Computed values

DFT-PBEsol gives rhombohedral bismuth (space group R3̄m) (at 1 gigapascals) a (V − V0)/V0 of -2.400 %.
DFT-PBEsol gives B2AsSb (space group R3m) (at 2 GPa) a (V − V0)/V0 of -1.606 %.
DFT-PBEsol gives white tin (tin) (at 6 gigapascals) a (V − V0)/V0 of -8.272 %.
DFT-PBEsol predicts that anti-CdCl2-type cesium oxide (space group R3̄m) (at 1.5 gigapascals) has a (V − V0)/V0 of -12.10 %.
DFT-r2SCAN predicts that theta-tantalum nitride (space group P6̄m2) (at 6 gigapascals) has a (V − V0)/V0 of -1.600 %.
DFT-PBEsol gives L10 AuCu (space group P4/mmm) (at 3 gigapascals) a (V − V0)/V0 of -1.660 %.
DFT-PBEsol gives B4 magnesium selenide (at 1.5 gigapascals) a (V − V0)/V0 of -2.902 %.
DFT-PBEsol gives alpha-diplatinum silicide (at 4 gigapascals) a (V − V0)/V0 of -1.658 %.
DFT-PBEsol predicts that rutile tin dioxide (space group P4₂/mnm) (at 12 gigapascals) has a (V − V0)/V0 of -5.421 %.
DFT-PBEsol predicts that AlB2-type vanadium diboride (space group P6/mmm) (at 15 gigapascals) has a (V − V0)/V0 of -4.516 %.
DFT-PBEsol predicts that A-lanthanum oxide (at 6 gigapascals) has a (V − V0)/V0 of -4.595 %.
DFT-PBEsol gives trigonal Hf₂N₂S (space group P3̄m1) (at 12 gigapascals) a (V − V0)/V0 of -5.711 %.